{"compound": "Nb3CAs", "space_group": "No. 63", "system": "(010) face", "method": "PBEsol", "specific surface energy [J/m2]": 1.89}
{"compound": "Sr2TiTaO6", "space_group": "No. 225", "method": "r²SCAN, from the optical spectrum", "ħω_p (Drude) [eV]": 3.54}
{"compound": "PtP3", "space_group": "No. 204", "method": "r2SCAN", "magnetic moment [μB/atom]": 0.00}
{"compound": "AgCuSiTe3", "space_group": "No. 9", "system": "temperature: 300, bands: hse06, carriers: holes, doping: 19", "method": "AMSET without the carriers' screening of phonons (r²SCAN's bands fitted to HSE06's, with spin-orbit coupling)", "Seebeck coefficient calculated with AMSET at 300 K and a hole concentration of 10¹⁹ cm⁻³ [uV/K]": 178, "AMSET power factor S²σ at optimal hole doping at 300 K [μW/(cm K²)]": 10.4, "peak thermoelectric power factor (PF) for holes along the most favorable axis calculated with AMSET at 300 K [μW/(cm K²)]": 19.1, "AMSET p-type PF_best/PF_worst at 300 K and the optimal doping for the best axis": 4.4, "maximum p-type thermoelectric figure of merit at 300 K (assumed κ_L)": 0.27}
{"compound": "SiP", "space_group": "No. 87", "experimental value": "SiP (Cmc21): density 2.4 g/cm³ (powder)", "method": "r2SCAN", "density [g/cm^3]": 2.31, "decomposition energy (negative if stable) [meV/atom]": 28, "cohesive energy of the solid [eV atom⁻¹]": 4.18}
{"compound": "MgInSbTe", "space_group": "No. 160", "method": "r²SCAN+rVV10", "magnetic moment [μB/atom]": 0.00}
{"compound": "Mn2GeSi", "space_group": "P21", "system": "(102) surface", "method": "r2SCAN", "specific surface energy [J/m2]": 1.41}
{"compound": "CsMnO2", "space_group": "No. 61", "method": "r²SCAN+U", "volume per atom [Å³ per atom]": 19.0}
{"compound": "Zr8N7", "space_group": "No. 123", "method": "r2SCAN", "G [GPa]": 137, "elastic modulus [GPa]": 344}
{"compound": "Y2W3O12", "space_group": "No. 2", "system": "compare: structure", "experimental value": "Y2W3O12 (Pbcn): formation enthalpy -4740 kJ/mol, or -2.89 eV/atom", "method": "LDA", "LDA equilibrium volume [Å³ per atom]": 15.77, "formation energy in the local density approximation [eV atom⁻¹]": -2.892}
{"compound": "Mo4Al3Ge5", "space_group": "Pm", "method": "r2SCAN", "volume per atom [Å³ per atom]": 15.8}
{"compound": "NbSiB", "space_group": "No. 63", "system": "spin-orbit: if heavy", "method": "r2SCAN", "ρ_ph(300 K) along the most conductive axis [uOhm cm]": 7.04, "ratio of the largest to the smallest principal resistivity": 2.01, "ρ_ph(77 K) from Ziman's formula (r2SCAN, with any SOC correction) [uOhm cm]": 0.57, "(1/ρ)(dρ/dT) of the phonon-limited resistivity at 300 K in r2SCAN with any SOC correction [% per K]": 0.466, "Drude momentum relaxation time of electrons at 300 K in r2SCAN, with any spin-orbit coupling correction included [fs]": 35.1, "plasma frequency ω_p (r²SCAN, with any spin-orbit correction) [eV]": 3.82}